Computed values

We ran r²SCAN+rVV10 with HSE06 band edges on Ta(111)/monolayer ZrSe3 (remark: the sheet didn't stay whole; this method failed a lab check: a barrier's change between two contacts, against spectra) and found that its electron injection barrier is 0.0809 eV and its hole injection barrier is 1.14 eV.
We ran r²SCAN with HSE06 band edges on Zr on GaP(001) (remark: this method failed a lab check: a barrier's change between two contacts on one III–V crystal; this method failed a lab check: a barrier's change between two nitrides or other such compounds on Si or Ge) and found that its electron injection barrier is 0.866 eV and its hole injection barrier is 1.37 eV.
We ran r²SCAN+rVV10 with HSE06 band edges on Pt(111)/monolayer α-In2Se3 (octahedral In down) (remark: the sheet didn't stay whole; this method failed a lab check: a barrier's change between two contacts, against spectra) and found that its electron injection barrier is -0.105 eV and its hole injection barrier is 1.64 eV.
When Nb on Ga2AsSb(110) is calculated with r²SCAN with HSE06 band edges (remark: this method failed a lab check: a barrier's change between two contacts on one III–V crystal; this method failed a lab check: a barrier's change between two nitrides or other such compounds on Si or Ge), the electron injection barrier is 0.0920 eV and the hole injection barrier is 0.320 eV.
When Pd2Si on top of BAs(001) is calculated with r²SCAN with HSE06 band edges (remark: this method failed a lab check: a barrier's change between two contacts on one III–V crystal; this method failed a lab check: a barrier's change between two nitrides or other such compounds on Si or Ge), the electron injection barrier is 1.54 eV and the hole injection barrier is 0.221 eV.
When Mo on top of InGaAs2(110) is calculated with r²SCAN with HSE06 band edges (remark: this method failed a lab check: a barrier's change between two contacts on one III–V crystal; this method failed a lab check: a barrier's change between two nitrides or other such compounds on Si or Ge), the electron injection barrier is -0.146 eV and the hole injection barrier is 0.665 eV.
We ran r²SCAN with hybrid band edges on amorphous Ca2Ta2O7 on 4H-SiC (remark: a learned potential made the glass; this method failed a lab check: barrier for electrons) and found that its conduction band offset (CBO, barrier for electrons) is 0.264 eV.
When PdTe2/monolayer ZrSe2 is calculated with r²SCAN+rVV10 with HSE06 band edges (remark: this method failed a lab check: a barrier's change between two contacts, against spectra), the electron injection barrier is 0.263 eV and the hole injection barrier is 0.779 eV.
We ran r²SCAN+rVV10 with HSE06 band edges on ZrSiSe/monolayer PtSe2 (remark: this method failed a lab check: a barrier's change between two contacts, against spectra) and found that its electron injection barrier is 0.921 eV and its hole injection barrier is 0.821 eV.
When SrMg2As2(0001) contacted by In(101) is calculated with r²SCAN+rVV10 with HSE06 band edges (remark: this method failed a lab check: a barrier's change between two metals on one substrate), the electron injection barrier is 0.953 eV and the hole injection barrier is 0.905 eV.
When graphite/monolayer WSSe (S side down) is calculated with r²SCAN+rVV10 with HSE06 band edges (remark: this method failed a lab check: a barrier's change between two contacts, against spectra), the electron injection barrier is 0.469 eV and the hole injection barrier is 1.46 eV.
We ran r²SCAN+rVV10 with HSE06 band edges on Nb2CS2/monolayer phosphorene (remark: this method failed a lab check: a barrier's change between two contacts, against spectra) and found that its electron injection barrier is 1.30 eV and its hole injection barrier is 0.214 eV.